Relaxed structures from a DFT study of Zr at the (21-31) twin boundary in hcp Ru

They can include metastable forms and reference structures, such as a clean host or a free molecule. Learned potentials proposed many of the starting structures, and made any amorphous part.

A periodic cell (Ru167Zr), relaxed in r2SCAN with the first 24 atoms held:
168
Lattice="8.6692 6.1701 0 -6.474 6.1701 0 0 0 24.8674" pbc="T T T"
Ru -2.416 6.273 0.571
Ru 2.632 6.273 0.571
Ru 7.68 6.273 0.571
Ru -1.919 2.56 0.914
Ru 3.129 2.56 0.914
Ru 1.702 8.73 0.914
Ru -0.534 4.715 1.592
Ru 4.514 4.715 1.592
Ru 3.087 10.885 1.592
Ru 0.551 2.303 1.689
Ru -0.875 8.473 1.689
Ru 4.173 8.473 1.689
Ru -2.361 2.955 23.524
Ru 2.687 2.955 23.524
Ru -3.431 5.287 23.465
Ru 1.617 5.287 23.465
Ru 6.665 5.287 23.465
Ru 1.261 9.125 23.524
Ru 0.234 3.251 24.295
Ru -1.192 9.421 24.295
Ru 3.856 9.421 24.295
Ru -5.105 6.892 24.648
Ru -0.057 6.892 24.648
Ru 4.99 6.892 24.648
Ru -3.017 4.41 2.395
Ru 2.032 4.41 2.395
Ru 0.606 10.58 2.398
Ru -4.116 6.79 2.505
Ru 0.933 6.79 2.505
Ru 5.981 6.791 2.507
Ru -0.159 0.359 3.256
Ru -1.586 6.528 3.252
Ru 3.463 6.528 3.255
Ru -1.244 2.753 3.471
Ru 3.806 2.754 3.472
Ru 2.38 8.925 3.472
Ru 1.278 2.458 4.154
Ru -4.859 4.865 4.25
Ru 0.187 4.863 4.245
Ru -0.147 8.63 4.153
Ru 4.9 8.629 4.154
Ru 5.237 4.864 4.253
Ru -2.337 4.573 4.981
Ru 2.713 4.575 4.983
Ru 1.286 10.745 4.986
Ru -3.403 6.97 5.128
Ru 1.647 6.971 5.129
Ru 6.693 6.969 5.13
Ru 0.547 0.51 5.846
Ru -0.879 6.679 5.836
Ru 4.17 6.679 5.849
Ru -0.528 2.928 6.01
Ru -1.953 9.099 6.011
Ru 3.093 9.101 6.013
Ru 2.004 2.617 6.723
Ru 0.577 8.792 6.719
Ru 5.623 8.787 6.722
Ru -4.132 5.034 6.867
Ru 0.922 5.032 6.859
Ru 5.97 5.035 6.872
Ru 3.451 4.75 7.614
Ru -1.608 4.751 7.606
Ru 2.019 10.924 7.623
Ru -2.666 7.145 7.74
Ru 2.392 7.148 7.744
Ru 7.436 7.144 7.749
Ru -0.152 6.839 8.434
Ru -5.193 6.847 8.462
Ru 4.914 6.848 8.464
Ru 0.196 3.09 8.579
Ru -1.234 9.262 8.592
Ru 3.823 9.271 8.582
Ru -2.303 2.801 9.267
Ru 2.743 2.796 9.279
Ru 1.33 8.987 9.269
Ru -3.441 5.184 9.512
Ru 1.637 5.16 9.473
Ru 6.66 5.183 9.533
Ru -0.913 4.905 10.186
Ru -0.532 1.118 10.348
Ru 4.135 4.891 10.253
Ru -1.965 7.282 10.34
Ru 3.135 7.283 10.338
Ru 2.699 11.067 10.26
Ru 0.646 7.062 10.871
Ru -4.49 7.075 11.008
Ru 5.644 7.059 11.035
Ru 0.929 3.268 11.071
Ru -0.495 9.367 11.091
Ru 4.562 9.383 11.079
Ru 3.376 2.906 11.879
Ru -1.635 2.95 11.851
Ru 1.959 9.072 11.86
Ru 2.295 5.447 12.149
Ru -2.912 5.395 12.177
Ru 7.309 5.435 12.207
Zr -0.512 6.135 12.938
Ru -5.487 6.077 13.004
Ru 4.632 6.076 13.014
Ru 0.589 3.513 13.386
Ru -0.917 9.755 13.362
Ru 4.105 9.764 13.36
Ru -0.913 1.448 14.032
Ru 2.694 7.603 14.022
Ru -1.963 3.86 14.113
Ru 3.083 3.92 14.123
Ru -2.386 7.696 14.119
Ru 1.649 10.036 14.13
Ru 1.564 1.737 14.883
Ru -3.768 5.542 14.939
Ru 5.198 7.928 14.852
Ru 0.17 7.986 14.942
Ru 1.285 5.529 15.005
Ru 6.307 5.544 14.963
Ru -1.281 5.817 15.739
Ru 3.788 5.834 15.715
Ru 2.353 11.981 15.705
Ru -0.194 3.433 15.929
Ru -1.626 9.605 15.936
Ru 3.437 9.588 15.928
Ru -2.707 3.716 16.6
Ru 2.339 3.707 16.61
Ru 0.916 9.877 16.621
Ru -3.063 7.486 16.732
Ru 2.018 7.481 16.725
Ru 7.051 7.48 16.704
Ru 4.537 7.775 17.449
Ru 0.899 1.602 17.452
Ru -0.514 7.767 17.456
Ru -4.498 5.375 17.583
Ru 0.55 5.37 17.594
Ru 5.601 5.382 17.595
Ru -1.976 5.666 18.309
Ru 3.075 5.664 18.308
Ru 1.648 11.833 18.303
Ru -0.898 3.246 18.469
Ru 4.151 3.247 18.475
Ru 2.727 9.416 18.475
Ru -3.427 3.555 19.179
Ru 1.621 3.554 19.183
Ru 0.196 9.728 19.186
Ru -3.772 7.308 19.335
Ru 1.28 7.308 19.334
Ru 6.329 7.307 19.329
Ru 0.178 1.422 20.083
Ru -1.249 7.591 20.085
Ru 3.801 7.591 20.078
Ru -5.241 5.201 20.204
Ru -0.194 5.198 20.211
Ru 4.856 5.199 20.21
Ru -2.708 5.494 20.922
Ru 2.341 5.493 20.923
Ru 7.389 5.493 20.922
Ru -1.621 3.079 21.041
Ru 3.428 3.077 21.044
Ru 2.002 9.246 21.043
Ru 0.877 3.371 21.727
Ru -0.548 9.542 21.727
Ru 4.501 9.544 21.723
Ru -4.461 7.162 21.979
Ru 0.588 7.162 21.979
Ru 5.636 7.163 21.976
Ru -0.502 1.277 22.704
Ru -1.929 7.447 22.705
Ru 3.12 7.447 22.706
Ru -0.89 5.061 22.804
Ru 4.158 5.062 22.805
Ru 2.733 11.232 22.803

A periodic cell (Ru167Zr), relaxed in r2SCAN with the first 24 atoms held:
168
Lattice="8.6692 6.1701 0 -6.474 6.1701 0 0 0 24.8674" pbc="T T T"
Ru -2.416 6.273 0.571
Ru 2.632 6.273 0.571
Ru 7.68 6.273 0.571
Ru -1.919 2.56 0.914
Ru 3.129 2.56 0.914
Ru 1.702 8.73 0.914
Ru -0.534 4.715 1.592
Ru 4.514 4.715 1.592
Ru 3.087 10.885 1.592
Ru 0.551 2.303 1.689
Ru -0.875 8.473 1.689
Ru 4.173 8.473 1.689
Ru -2.361 2.955 23.524
Ru 2.687 2.955 23.524
Ru -3.431 5.287 23.465
Ru 1.617 5.287 23.465
Ru 6.665 5.287 23.465
Ru 1.261 9.125 23.524
Ru 0.234 3.251 24.295
Ru -1.192 9.421 24.295
Ru 3.856 9.421 24.295
Ru -5.105 6.892 24.648
Ru -0.057 6.892 24.648
Ru 4.99 6.892 24.648
Ru -3.019 4.413 2.398
Ru 2.029 4.412 2.398
Ru 0.604 10.583 2.399
Ru -4.118 6.793 2.508
Ru 0.929 6.792 2.509
Ru 5.977 6.792 2.509
Ru -0.163 0.363 3.257
Ru -1.59 6.532 3.257
Ru 3.458 6.532 3.256
Ru -1.247 2.758 3.472
Ru 3.8 2.758 3.474
Ru 2.374 8.928 3.474
Ru 1.271 2.464 4.156
Ru -0.154 8.635 4.156
Ru 4.894 8.635 4.154
Ru -4.867 4.869 4.253
Ru 0.181 4.869 4.253
Ru 5.228 4.869 4.253
Ru -2.344 4.579 4.987
Ru 2.703 4.582 4.985
Ru 1.277 10.75 4.989
Ru -3.409 6.976 5.134
Ru 1.637 6.978 5.132
Ru 6.685 6.976 5.131
Ru 0.538 0.517 5.854
Ru -0.888 6.687 5.851
Ru 4.159 6.686 5.851
Ru -0.539 2.937 6.015
Ru -1.963 9.107 6.014
Ru 3.084 9.107 6.013
Ru 1.991 2.628 6.725
Ru 0.563 8.797 6.728
Ru 5.614 8.798 6.725
Ru -4.142 5.044 6.872
Ru 0.907 5.047 6.874
Ru 5.957 5.045 6.874
Ru -1.62 4.76 7.62
Ru 3.43 4.763 7.615
Ru 2.008 10.929 7.624
Ru -2.674 7.152 7.749
Ru 2.37 7.157 7.754
Ru 7.426 7.155 7.752
Ru -5.198 6.862 8.466
Ru -0.167 6.86 8.477
Ru 4.895 6.862 8.461
Ru 0.179 3.108 8.579
Ru -1.247 9.276 8.588
Ru 3.8 9.276 8.583
Ru -2.322 2.808 9.274
Ru 2.72 2.809 9.258
Ru 1.302 8.987 9.278
Ru -3.457 5.196 9.515
Ru 1.596 5.207 9.517
Ru 6.655 5.19 9.511
Ru -0.937 4.907 10.239
Ru 4.133 4.934 10.211
Ru -0.534 1.121 10.337
Ru 3.068 7.302 10.338
Ru 2.687 11.079 10.261
Ru -1.987 7.307 10.38
Ru 5.616 7.05 11.011
Ru 0.547 7.074 11.019
Ru 0.905 3.256 11.063
Ru -4.468 7.081 11.069
Ru -0.51 9.411 11.084
Ru 4.537 9.379 11.067
Ru 3.36 3.081 11.798
Ru -1.657 2.88 11.866
Ru 1.944 9.095 11.871
Ru -2.793 5.306 12.116
Ru 2.233 5.522 12.206
Ru 7.326 5.462 12.213
Ru -0.356 5.886 12.996
Ru -5.442 6.075 13.031
Ru 4.613 6.091 13.008
Ru 0.586 3.496 13.37
Ru 4.145 9.739 13.352
Ru -0.859 9.857 13.357
Zr -2.41 7.499 13.68
Ru -0.882 1.44 14.047
Ru 2.749 7.62 14.044
Ru -1.936 3.864 14.117
Ru 3.074 3.916 14.11
Ru 1.677 10.051 14.131
Ru 0.224 7.91 14.837
Ru 1.568 1.748 14.924
Ru 5.229 7.924 14.858
Ru -3.788 5.487 14.99
Ru 1.266 5.538 14.974
Ru 6.332 5.557 14.973
Ru -1.228 5.808 15.691
Ru 3.801 5.811 15.719
Ru 2.362 11.978 15.725
Ru -0.178 3.418 15.94
Ru -1.604 9.579 15.901
Ru 3.452 9.583 15.934
Ru -2.684 3.698 16.608
Ru 2.368 3.689 16.594
Ru 0.927 9.864 16.6
Ru -3.024 7.475 16.746
Ru 2.024 7.47 16.705
Ru 7.069 7.476 16.714
Ru -0.504 7.764 17.417
Ru 4.547 7.759 17.448
Ru 0.92 1.592 17.467
Ru -4.477 5.364 17.585
Ru 0.569 5.361 17.587
Ru 5.61 5.357 17.579
Ru -1.957 5.654 18.307
Ru 3.081 5.663 18.3
Ru 1.66 11.824 18.308
Ru -0.885 3.241 18.473
Ru 4.169 3.236 18.462
Ru 2.734 9.404 18.469
Ru -3.415 3.547 19.179
Ru 1.635 3.547 19.181
Ru 0.203 9.719 19.176
Ru -3.754 7.297 19.326
Ru 1.286 7.303 19.325
Ru 6.335 7.298 19.328
Ru 0.186 1.414 20.082
Ru -1.237 7.584 20.074
Ru 3.806 7.585 20.075
Ru -5.234 5.192 20.211
Ru -0.182 5.194 20.206
Ru 4.864 5.195 20.205
Ru -2.7 5.489 20.922
Ru 2.348 5.489 20.92
Ru 7.393 5.487 20.921
Ru -1.614 3.072 21.044
Ru 3.434 3.071 21.04
Ru 2.007 9.24 21.038
Ru 0.885 3.368 21.722
Ru -0.543 9.539 21.723
Ru 4.504 9.537 21.725
Ru -4.455 7.158 21.975
Ru 0.592 7.159 21.973
Ru 5.64 7.159 21.973
Ru -0.499 1.275 22.706
Ru -1.924 7.444 22.703
Ru 3.123 7.445 22.704
Ru -0.888 5.059 22.802
Ru 4.16 5.059 22.802
Ru 2.735 11.229 22.801

A periodic cell (Ru167Zr), relaxed in r2SCAN with the first 24 atoms held:
168
Lattice="8.6692 6.1701 0 -6.474 6.1701 0 0 0 24.8674" pbc="T T T"
Ru -2.416 6.273 0.571
Ru 2.632 6.273 0.571
Ru 7.68 6.273 0.571
Ru -1.919 2.56 0.914
Ru 3.129 2.56 0.914
Ru 1.702 8.73 0.914
Ru -0.534 4.715 1.592
Ru 4.514 4.715 1.592
Ru 3.087 10.885 1.592
Ru 0.551 2.303 1.689
Ru -0.875 8.473 1.689
Ru 4.173 8.473 1.689
Ru -2.361 2.955 23.524
Ru 2.687 2.955 23.524
Ru -3.431 5.287 23.465
Ru 1.617 5.287 23.465
Ru 6.665 5.287 23.465
Ru 1.261 9.125 23.524
Ru 0.234 3.251 24.295
Ru -1.192 9.421 24.295
Ru 3.856 9.421 24.295
Ru -5.105 6.892 24.648
Ru -0.057 6.892 24.648
Ru 4.99 6.892 24.648
Ru -3.018 4.409 2.397
Ru 2.029 4.409 2.397
Ru 0.603 10.58 2.396
Ru -4.119 6.789 2.507
Ru 0.929 6.789 2.508
Ru 5.978 6.79 2.507
Ru -0.163 0.358 3.255
Ru -1.59 6.528 3.253
Ru 3.459 6.528 3.252
Ru -1.247 2.753 3.474
Ru 3.799 2.751 3.47
Ru 2.374 8.923 3.471
Ru 1.272 2.459 4.155
Ru 0.18 4.861 4.249
Ru 5.229 4.861 4.248
Ru -0.154 8.628 4.152
Ru 4.895 8.627 4.154
Ru -4.866 4.861 4.25
Ru -2.344 4.573 4.988
Ru 2.703 4.57 4.98
Ru 1.279 10.743 4.983
Ru -3.412 6.967 5.126
Ru 1.636 6.967 5.12
Ru 6.686 6.968 5.13
Ru 0.539 0.506 5.85
Ru -0.891 6.675 5.843
Ru 4.16 6.676 5.846
Ru -0.538 2.927 6.012
Ru -1.965 9.094 6.009
Ru 3.087 9.099 6.008
Ru 1.99 2.615 6.726
Ru 0.568 8.784 6.72
Ru 5.616 8.787 6.722
Ru -4.141 5.031 6.873
Ru 0.908 5.035 6.87
Ru 5.958 5.029 6.867
Ru -1.618 4.745 7.623
Ru 3.438 4.741 7.611
Ru 2.009 10.919 7.617
Ru -2.681 7.141 7.743
Ru 2.375 7.139 7.744
Ru 7.427 7.142 7.748
Ru 4.906 6.841 8.444
Ru -0.171 6.853 8.444
Ru -5.207 6.84 8.471
Ru 0.18 3.088 8.592
Ru -1.245 9.248 8.576
Ru 3.798 9.26 8.579
Ru -2.32 2.791 9.28
Ru 2.725 2.807 9.282
Ru 1.292 8.976 9.265
Ru -3.452 5.168 9.522
Ru 1.577 5.174 9.459
Ru 6.656 5.186 9.511
Ru 4.129 4.895 10.205
Ru -0.921 4.879 10.253
Ru -2.001 7.258 10.31
Ru 3.091 7.319 10.273
Ru 2.682 11.051 10.255
Ru -0.55 1.106 10.355
Ru -4.486 7.038 11.019
Ru 5.611 7.045 11.009
Ru 0.482 7.067 11.001
Ru 0.935 3.207 11.096
Ru -0.511 9.418 11.078
Ru 4.536 9.389 11.09
Ru -1.679 2.914 11.864
Ru 3.425 2.864 11.856
Ru 1.934 9.037 11.882
Ru -2.806 5.447 12.206
Ru 7.319 5.429 12.183
Zr 2.275 5.561 12.271
Ru -5.479 6.061 13.016
Ru -0.478 6.106 13.005
Ru 4.736 6.115 13.077
Ru 0.482 3.578 13.356
Ru -0.905 9.779 13.36
Ru 4.135 9.776 13.356
Ru -0.892 1.454 14.043
Ru -1.966 3.879 14.132
Ru 3.111 3.861 14.136
Ru -2.306 7.627 14.056
Ru 2.767 7.691 14.143
Ru 1.672 10.057 14.132
Ru 1.6 1.772 14.843
Ru 0.178 7.935 14.857
Ru 5.245 7.946 14.89
Ru 6.343 5.549 15.008
Ru -3.775 5.557 14.96
Ru 1.252 5.556 14.986
Ru -1.267 5.817 15.724
Ru 3.785 5.823 15.712
Ru 2.37 11.995 15.719
Ru -0.17 3.429 15.932
Ru -1.582 9.592 15.936
Ru 3.459 9.604 15.94
Ru -2.687 3.722 16.614
Ru 2.357 3.722 16.608
Ru 0.929 9.89 16.609
Ru -3.03 7.486 16.712
Ru 2.017 7.482 16.724
Ru 7.074 7.484 16.725
Ru 0.925 1.606 17.443
Ru -0.502 7.769 17.45
Ru 4.545 7.775 17.453
Ru -4.485 5.382 17.588
Ru 0.561 5.375 17.598
Ru 5.609 5.377 17.591
Ru -1.963 5.668 18.309
Ru 3.085 5.666 18.311
Ru 1.662 11.837 18.309
Ru -0.885 3.248 18.474
Ru 4.165 3.247 18.472
Ru 2.737 9.42 18.476
Ru -3.416 3.558 19.182
Ru 1.633 3.557 19.181
Ru 0.205 9.728 19.182
Ru -3.76 7.313 19.331
Ru 1.287 7.312 19.338
Ru 6.336 7.31 19.334
Ru 0.187 1.422 20.08
Ru -1.24 7.593 20.079
Ru 3.808 7.593 20.082
Ru -5.231 5.202 20.208
Ru -0.184 5.2 20.207
Ru 4.862 5.201 20.21
Ru -2.7 5.496 20.924
Ru 2.348 5.494 20.924
Ru 7.395 5.495 20.923
Ru -1.613 3.079 21.042
Ru 3.434 3.076 21.042
Ru 2.008 9.248 21.044
Ru 0.883 3.374 21.725
Ru -0.544 9.543 21.726
Ru 4.505 9.544 21.725
Ru -4.456 7.163 21.976
Ru 0.592 7.163 21.976
Ru 5.64 7.163 21.977
Ru -0.499 1.278 22.704
Ru -1.925 7.447 22.706
Ru 3.123 7.447 22.707
Ru -0.888 5.062 22.807
Ru 4.161 5.061 22.805
Ru 2.735 11.232 22.804

A periodic cell (Ru167Zr), relaxed in r2SCAN with the first 24 atoms held:
168
Lattice="8.6692 6.1701 0 -6.474 6.1701 0 0 0 24.8674" pbc="T T T"
Ru -2.416 6.273 0.571
Ru 2.632 6.273 0.571
Ru 7.68 6.273 0.571
Ru -1.919 2.56 0.914
Ru 3.129 2.56 0.914
Ru 1.702 8.73 0.914
Ru -0.534 4.715 1.592
Ru 4.514 4.715 1.592
Ru 3.087 10.885 1.592
Ru 0.551 2.303 1.689
Ru -0.875 8.473 1.689
Ru 4.173 8.473 1.689
Ru -2.361 2.955 23.524
Ru 2.687 2.955 23.524
Ru -3.431 5.287 23.465
Ru 1.617 5.287 23.465
Ru 6.665 5.287 23.465
Ru 1.261 9.125 23.524
Ru 0.234 3.251 24.295
Ru -1.192 9.421 24.295
Ru 3.856 9.421 24.295
Ru -5.105 6.892 24.648
Ru -0.057 6.892 24.648
Ru 4.99 6.892 24.648
Ru -3.023 4.407 2.393
Ru 2.025 4.407 2.397
Ru 0.597 10.577 2.395
Ru -4.125 6.786 2.505
Ru 0.924 6.786 2.507
Ru 5.971 6.786 2.506
Ru -0.172 0.354 3.252
Ru -1.598 6.524 3.253
Ru 3.449 6.525 3.255
Ru -1.258 2.747 3.471
Ru 3.791 2.747 3.473
Ru 2.363 8.916 3.471
Ru 1.261 2.453 4.154
Ru -4.88 4.854 4.242
Ru 5.216 4.857 4.25
Ru -0.168 8.623 4.156
Ru 4.88 8.621 4.157
Ru 0.17 4.856 4.251
Ru -2.358 4.567 4.981
Ru 2.69 4.567 4.984
Ru 1.262 10.736 4.98
Ru -3.426 6.96 5.121
Ru 1.622 6.961 5.129
Ru 6.667 6.958 5.125
Ru 0.516 0.494 5.836
Ru -0.905 6.669 5.844
Ru 4.141 6.669 5.848
Ru -0.559 2.917 6.009
Ru -1.984 9.089 6.015
Ru 3.061 9.087 6.01
Ru 1.971 2.605 6.724
Ru 0.541 8.777 6.728
Ru 5.59 8.771 6.726
Ru -4.162 5.016 6.863
Ru 0.889 5.019 6.869
Ru 5.929 5.024 6.871
Ru -1.636 4.739 7.612
Ru 3.403 4.736 7.633
Ru 1.972 10.902 7.612
Ru -2.696 7.134 7.729
Ru 7.392 7.13 7.741
Ru 2.346 7.134 7.75
Ru -5.242 6.832 8.429
Ru -0.16 6.829 8.45
Ru 4.861 6.832 8.473
Ru 0.144 3.083 8.568
Ru -1.286 9.247 8.604
Ru 3.773 9.246 8.57
Ru -2.351 2.787 9.266
Ru 2.677 2.787 9.253
Ru 1.274 8.957 9.267
Ru -3.475 5.152 9.484
Ru 1.568 5.154 9.546
Ru 6.604 5.168 9.516
Ru 4.071 4.894 10.25
Ru 2.647 11.047 10.211
Ru -0.61 1.108 10.335
Ru -0.975 4.875 10.261
Ru -1.981 7.242 10.262
Ru 3.034 7.282 10.345
Ru -4.602 6.928 10.929
Ru 5.57 7.037 11.03
Ru 0.516 7.06 11.025
Ru 0.831 3.197 11.077
Ru -0.514 9.402 11.091
Ru 4.506 9.384 11.065
Ru -1.754 2.911 11.89
Ru 1.953 9.082 11.874
Zr 3.321 2.686 12.019
Ru -2.818 5.507 12.229
Ru 2.234 5.52 12.238
Ru 7.316 5.471 12.213
Ru 4.629 6.036 13.026
Ru -5.449 6.097 13.036
Ru -0.434 6.099 13.041
Ru 0.562 3.653 13.337
Ru 4.16 9.806 13.348
Ru -0.812 9.779 13.37
Ru -0.851 1.49 14.041
Ru 2.782 7.652 14.043
Ru -1.92 3.914 14.13
Ru 1.708 10.079 14.135
Ru 3.131 3.959 14.172
Ru -2.23 7.615 14.206
Ru 1.643 1.79 14.843
Ru 5.257 7.954 14.835
Ru 0.247 7.945 14.873
Ru -3.742 5.577 14.963
Ru 1.297 5.583 14.971
Ru 6.361 5.582 14.966
Ru 3.838 5.849 15.737
Ru 2.402 12.012 15.718
Ru -1.211 5.805 15.756
Ru -0.137 3.433 15.918
Ru -1.554 9.603 15.931
Ru 3.482 9.605 15.927
Ru -2.663 3.729 16.599
Ru 2.386 3.738 16.613
Ru 0.962 9.907 16.608
Ru -3.01 7.491 16.739
Ru 2.05 7.501 16.718
Ru 7.097 7.496 16.703
Ru 0.945 1.617 17.45
Ru 4.573 7.784 17.443
Ru -0.475 7.784 17.454
Ru -4.46 5.388 17.594
Ru 0.591 5.387 17.604
Ru 5.64 5.392 17.601
Ru -1.939 5.671 18.317
Ru 3.113 5.679 18.313
Ru 1.685 11.85 18.305
Ru -0.863 3.254 18.47
Ru 4.185 3.257 18.476
Ru 2.76 9.427 18.471
Ru -3.397 3.567 19.181
Ru 1.651 3.565 19.184
Ru 0.225 9.738 19.182
Ru -3.742 7.316 19.338
Ru 1.307 7.318 19.333
Ru 6.355 7.319 19.328
Ru 0.202 1.43 20.079
Ru -1.225 7.599 20.079
Ru 3.825 7.6 20.077
Ru -5.218 5.207 20.208
Ru -0.17 5.206 20.209
Ru 4.879 5.208 20.21
Ru -2.689 5.499 20.927
Ru 2.361 5.5 20.925
Ru 7.408 5.501 20.923
Ru -1.602 3.082 21.043
Ru 3.446 3.082 21.045
Ru 2.02 9.252 21.044
Ru 0.892 3.377 21.726
Ru -0.533 9.548 21.725
Ru 4.514 9.548 21.724
Ru -4.449 7.166 21.979
Ru 0.6 7.165 21.976
Ru 5.648 7.166 21.975
Ru -0.493 1.28 22.705
Ru -1.918 7.449 22.708
Ru 3.129 7.45 22.705
Ru -0.883 5.064 22.807
Ru 4.165 5.063 22.806
Ru 2.738 11.234 22.805

A periodic cell (Ru167Zr), relaxed in r2SCAN with the first 24 atoms held:
168
Lattice="8.6692 6.1701 0 -6.474 6.1701 0 0 0 24.8674" pbc="T T T"
Ru -2.416 6.273 0.571
Ru 2.632 6.273 0.571
Ru 7.68 6.273 0.571
Ru -1.919 2.56 0.914
Ru 3.129 2.56 0.914
Ru 1.702 8.73 0.914
Ru -0.534 4.715 1.592
Ru 4.514 4.715 1.592
Ru 3.087 10.885 1.592
Ru 0.551 2.303 1.689
Ru -0.875 8.473 1.689
Ru 4.173 8.473 1.689
Ru -2.361 2.955 23.524
Ru 2.687 2.955 23.524
Ru -3.431 5.287 23.465
Ru 1.617 5.287 23.465
Ru 6.665 5.287 23.465
Ru 1.261 9.125 23.524
Ru 0.234 3.251 24.295
Ru -1.192 9.421 24.295
Ru 3.856 9.421 24.295
Ru -5.105 6.892 24.648
Ru -0.057 6.892 24.648
Ru 4.99 6.892 24.648
Ru -3.016 4.409 2.401
Ru 2.032 4.409 2.402
Ru 0.606 10.58 2.4
Ru -4.114 6.791 2.51
Ru 0.934 6.79 2.511
Ru 5.982 6.791 2.511
Ru -0.157 0.359 3.261
Ru -1.584 6.528 3.26
Ru 3.464 6.528 3.259
Ru -1.241 2.753 3.478
Ru 3.805 2.754 3.477
Ru 2.38 8.924 3.475
Ru 1.28 2.459 4.16
Ru -0.147 8.629 4.158
Ru 4.9 8.629 4.159
Ru -4.859 4.864 4.257
Ru 0.188 4.863 4.256
Ru 5.236 4.863 4.256
Ru -2.335 4.574 4.991
Ru 2.712 4.573 4.993
Ru 1.286 10.743 4.99
Ru -3.401 6.97 5.136
Ru 1.646 6.968 5.134
Ru 6.695 6.969 5.136
Ru 0.548 0.509 5.857
Ru -0.879 6.677 5.853
Ru 4.17 6.678 5.854
Ru -0.527 2.929 6.02
Ru -1.954 9.099 6.019
Ru 3.094 9.098 6.018
Ru 2.002 2.617 6.736
Ru 0.577 8.785 6.728
Ru 5.626 8.786 6.729
Ru -4.127 5.037 6.879
Ru 0.921 5.034 6.878
Ru 5.967 5.034 6.875
Ru 3.447 4.747 7.63
Ru -1.601 4.75 7.631
Ru 2.017 10.922 7.622
Ru -2.659 7.142 7.757
Ru 2.392 7.143 7.753
Ru 7.44 7.144 7.759
Ru -5.189 6.85 8.481
Ru -0.14 6.844 8.469
Ru 4.909 6.849 8.468
Ru 0.202 3.095 8.607
Ru -1.228 9.262 8.593
Ru 3.819 9.269 8.588
Ru -2.298 2.802 9.276
Ru 2.756 2.791 9.284
Ru 1.318 8.973 9.272
Ru -3.434 5.185 9.528
Ru 1.616 5.166 9.528
Ru 6.655 5.177 9.519
Ru 2.696 11.057 10.242
Ru -0.913 4.895 10.252
Ru 4.124 4.899 10.262
Ru 3.099 7.286 10.335
Ru -0.533 1.111 10.368
Ru -1.958 7.277 10.355
Ru -4.468 7.046 11.047
Ru 0.594 7.062 10.999
Ru 5.631 7.061 11.023
Ru 0.958 3.198 11.1
Ru -0.486 9.387 11.084
Ru 4.558 9.396 11.077
Ru -1.667 2.949 11.841
Ru 1.974 9.076 11.85
Ru 3.404 2.906 11.874
Ru 7.252 5.404 12.175
Ru -2.785 5.47 12.232
Ru 2.276 5.467 12.174
Ru -5.544 5.863 12.907
Ru 4.625 6.082 13.003
Ru -0.443 6.174 12.98
Ru 0.388 3.825 13.301
Ru 4.135 9.718 13.349
Ru -0.921 9.792 13.356
Ru -1.044 1.433 13.939
Ru -2.228 7.646 14.049
Ru 2.723 7.616 14.034
Ru -2.01 3.857 14.132
Ru 3.087 3.96 14.107
Ru 1.645 10.02 14.117
Zr 1.59 1.76 14.513
Ru 0.193 7.945 14.874
Ru 5.182 7.922 14.88
Ru -3.761 5.501 14.952
Ru 6.31 5.546 14.959
Ru 1.264 5.57 14.984
Ru -1.289 5.822 15.706
Ru 3.78 5.828 15.735
Ru 2.331 11.977 15.688
Ru -0.203 3.43 15.89
Ru -1.63 9.587 15.914
Ru 3.435 9.594 15.926
Ru -2.71 3.704 16.622
Ru 2.337 3.737 16.596
Ru 0.914 9.89 16.602
Ru -3.031 7.48 16.706
Ru 2.001 7.49 16.719
Ru 7.071 7.477 16.697
Ru 0.896 1.599 17.45
Ru -0.512 7.776 17.439
Ru 4.534 7.774 17.451
Ru -4.51 5.389 17.564
Ru 0.542 5.375 17.576
Ru 5.601 5.375 17.586
Ru -1.976 5.657 18.299
Ru 3.072 5.658 18.301
Ru 1.65 11.84 18.293
Ru 4.154 3.242 18.458
Ru -0.899 3.252 18.46
Ru 2.722 9.421 18.468
Ru -3.429 3.561 19.173
Ru 1.62 3.553 19.167
Ru 0.192 9.726 19.178
Ru -3.768 7.308 19.322
Ru 1.28 7.309 19.327
Ru 6.328 7.309 19.322
Ru 0.182 1.426 20.063
Ru -1.249 7.593 20.072
Ru 3.799 7.591 20.077
Ru -5.239 5.202 20.2
Ru -0.194 5.2 20.203
Ru 4.855 5.201 20.203
Ru -2.707 5.493 20.919
Ru 2.341 5.494 20.921
Ru 7.387 5.495 20.92
Ru -1.621 3.079 21.037
Ru 3.426 3.077 21.035
Ru 2.001 9.247 21.038
Ru 0.878 3.373 21.724
Ru -0.548 9.544 21.722
Ru 4.499 9.545 21.724
Ru -4.46 7.163 21.973
Ru 0.588 7.163 21.974
Ru 5.635 7.164 21.971
Ru -0.501 1.278 22.696
Ru -1.928 7.447 22.701
Ru 3.12 7.446 22.7
Ru -0.889 5.062 22.801
Ru 4.158 5.061 22.802
Ru 2.733 11.233 22.799
